DFT results

According to r²SCAN+rVV10, a wurtzite Al0.67Sc0.33N(0001) capacitor with short-circuited Al(111) electrodes (8 cation planes thick, ordered alloy with zigzag chains of the rarer cation, fcc Al strained to fit the film, abrupt single-domain model, polarized from bottom to top, with one N vacancy in the layer of cation plane 5 from the bottom, one per 55 Å², neutral cell) (remark: not checked against measurements; an electrode reconstructed) has a vacancy formation energy (relative to N2 at 0 K, uncorrected) of 4.98 eV, a number of electrons that the defect gives the bottom electrode's own atoms (Bader) of 0.24 and a number of electrons that the defect gives the top electrode's own atoms (Bader) of 0.10.
At the RPBE on r²SCAN+rVV10 geometries level, a shorted capacitor of wurtzite AlN (0001) between Al(111) electrodes (8 cation planes thick, fcc Al strained to fit the film, abrupt single-domain model, polarized from bottom to top, with one N vacancy in the layer of cation plane 7 from the bottom, one per 58 Å², neutral cell) (remark: not checked against measurements; an electrode reconstructed) shows a vacancy formation energy (relative to N2 at 0 K, uncorrected) of 4.39 eV.
At the LDA on r²SCAN+rVV10 geometries level, a short-circuited Ru(0001)/HfO2(111)/Ru(0001) capacitor with a polar Pca2_1 film (6 cation planes thick, hcp Ru strained to fit the film, abrupt single-domain model, polarization counted from cubic fluorite, polarized from bottom to top, with one O vacancy just under cation plane 2 from the bottom (by its place in the cubic fluorite), on a site that is threefold in the bulk, one per 45 Å², neutral cell) (remark: not checked against measurements; includes a local reversal of the film's polarization; the defect may be spread over several sites; includes a slide or shear of the stack) shows a vacancy formation energy (relative to O2 at 0 K, uncorrected) of 5.30 eV.
At the PBEsol on r²SCAN+rVV10 geometries level, a short-circuited IrO2(101)/AlN(0001)/IrO2(101) capacitor with a wurtzite film and O-terminated electrodes (8 cation planes thick, rutile IrO2 strained to fit the film, single domain, polarized from bottom to top, with one N vacancy in the outermost layer at the bottom interface, one per 50 Å², neutral cell) (remark: not checked against measurements; an electrode reconstructed) shows a vacancy formation energy (relative to N2 at 0 K, uncorrected) of 0.29 eV.
At the r²SCAN+rVV10 level, the short-circuited Pt/o-Hf0.5Zr0.5O2/Pt heterostructure (polar Pca2_1 phase, all layers (111)-oriented) (6 cation planes thick, ordered alloy, fcc Pt strained to fit the film, abrupt single-domain model, polarization counted from cubic fluorite, polarized from bottom to top, with one O vacancy just under cation plane 2 from the bottom (by its place in the cubic fluorite), on a site that is fourfold in the bulk, one per 45 Å², neutral cell) (remark: not checked against measurements; an electrode reconstructed; includes a local reversal of the film's polarization) shows a vacancy formation energy (relative to O2 at 0 K, uncorrected) of 3.92 eV.
At the PBEsol with a finer k-mesh on r²SCAN+rVV10 geometries level, a shorted capacitor of polar (Pca21) Hf0.5Zr0.5O2 (111) between Rh(111) electrodes (6 cation planes thick, ordered alloy, fcc Rh strained to fit the film, abrupt single-domain model, polarization counted from cubic fluorite, polarized from bottom to top, with one O vacancy just above cation plane 1 from the bottom (by its place in the cubic fluorite), on a site that is threefold in the bulk, one per 45 Å², neutral cell) (remark: not checked against measurements; the vacancy moved to another sort of site, and these values are for that one) shows a vacancy formation energy (relative to O2 at 0 K, uncorrected) of 2.80 eV.
At the RPBE on r²SCAN+rVV10 geometries level, a short-circuited Ru(0001)/ZrO2(111)/Ru(0001) capacitor with a polar Pca2_1 film (6 cation planes thick, hcp Ru strained to fit the film, abrupt single-domain model, polarization counted from cubic fluorite, polarized from bottom to top, with one O vacancy just under cation plane 2 from the bottom (by its place in the cubic fluorite), on a site that is threefold in the bulk, one per 46 Å², neutral cell) (remark: not checked against measurements; includes a local reversal of the film's polarization; the defect may be spread over several sites; includes a slide or shear of the stack) shows a vacancy formation energy (relative to O2 at 0 K, uncorrected) of 4.13 eV.